Simulation summary

[r2SCAN] a-InGaZnO4 cooled at a rate of 270 × 10¹² K/s, nearest metal to an H on metal at interstitial H (charge -1) (remark: such values missed their lab check; a learned potential made the glass; some sites aren't minima in HSE06; some sites include a lasting rearrangement of the glass; most sites probably have a lower form): size of the quadrupole coupling C_Q of ⁶⁷Zn (mean over 14 sites where that is Zn) = 22.8 MHz, size of the quadrupole coupling C_Q of ⁶⁷Zn (lowest of 14 sites where that is Zn) = 10.6 MHz, size of the quadrupole coupling C_Q of ⁶⁷Zn (highest of 14 sites where that is Zn) = 48.6 MHz, scatter (1σ) of the size of the quadrupole coupling C_Q of ⁶⁷Zn (over 14 sites where that is Zn) = 9.9 MHz, size of the quadrupole coupling C_Q of ⁶⁷Zn (mean over the 9 sites where it's bonded to 3 O and 1 H) = 19.9 MHz, size of the quadrupole coupling C_Q of ⁶⁷Zn (mean over the 4 sites where it's bonded to 4 O and 1 H) = 22.9 MHz
[HSE06 on r²SCAN geometries] amorphous indium gallium zinc oxide with an atomic ratio of In:Ga:Zn = 4:2:3, metal with a share of the trapped electrons at interstitial H (charge -1; with two electrons trapped on metals) (remark: such values missed their lab check; a learned potential made the glass; most sites may ionize in a larger cell; some sites include a lasting rearrangement of the glass; most sites are probably less stable than at charge +1): size of the quadrupole coupling C_Q of ⁶⁷Zn (mean over 5 sites where that is Zn) = 19.2 MHz, size of the quadrupole coupling C_Q of ⁶⁷Zn (lowest of 5 sites where that is Zn) = 9.9 MHz, size of the quadrupole coupling C_Q of ⁶⁷Zn (highest of 5 sites where that is Zn) = 29.8 MHz, scatter (1σ) of the size of the quadrupole coupling C_Q of ⁶⁷Zn (over 5 sites where that is Zn) = 7.7 MHz
[LAK on r²SCAN geometries] amorphous indium gallium zinc oxide with an atomic ratio of In:Ga:Zn = 3:1:1, nearest metal to an H on metal at an O vacancy holding two H (charge 0) (remark: such values missed their lab check; a learned potential made the glass): size of the quadrupole coupling C_Q of ⁶⁷Zn (mean over 4 sites where that is Zn) = 17.8 MHz, size of the quadrupole coupling C_Q of ⁶⁷Zn (lowest of 4 sites where that is Zn) = 14.6 MHz, size of the quadrupole coupling C_Q of ⁶⁷Zn (highest of 4 sites where that is Zn) = 21.6 MHz, scatter (1σ) of the size of the quadrupole coupling C_Q of ⁶⁷Zn (over 4 sites where that is Zn) = 3.2 MHz
[LAK on r²SCAN geometries] amorphous indium gallium zinc oxide with an atomic ratio of In:Ga:Zn = 1:3:6, metal atom (of those within 4 Å) whose 1s level changes most at an O vacancy (charge +2) (remark: such values missed their lab check; a learned potential made the glass; some sites aren't minima in HSE06; some sites include a lasting rearrangement of the glass): size of the quadrupole coupling C_Q of ⁶⁷Zn (mean over 12 sites where that is Zn) = 46.5 MHz, size of the quadrupole coupling C_Q of ⁶⁷Zn (lowest of 12 sites where that is Zn) = 12.8 MHz, size of the quadrupole coupling C_Q of ⁶⁷Zn (highest of 12 sites where that is Zn) = 59.6 MHz, scatter (1σ) of the size of the quadrupole coupling C_Q of ⁶⁷Zn (over 12 sites where that is Zn) = 15.1 MHz, size of the quadrupole coupling C_Q of ⁶⁷Zn (mean over the 9 sites where it's bonded to 3 O) = 54.2 MHz, size of the quadrupole coupling C_Q of ⁶⁷Zn (mean over the 3 sites where it's bonded to 4 O) = 23.4 MHz